Simulation summary

[GW (G0W0@PBEsol)] orthorhombic AuRbSe (No. 63), +1.6% biaxial strain parallel to (100): theoretical energy band gap = 2.86 eV